DFT results

[BEEF-vdW] Ta2BaNaO6 [P4/mmm]: density of states within about 0.2 eV of the Fermi level = 0.183 states/eV per atom